DFT results

r2SCAN+D3(BJ) run on InAl3B2P6 (P1), Sn substituting for In (Sn_{In}), site fraction 1/4 finished: substitution energy = 1.2 eV
vdW-DF-cx run on Ta2Se (P4/nmm), W substituting for Ta (W_{Ta}) (14-fold site), site fraction 1/16 (remark: doubtful: it includes the strain energy of another functional's geometry) finished: substitution energy = 0.4 eV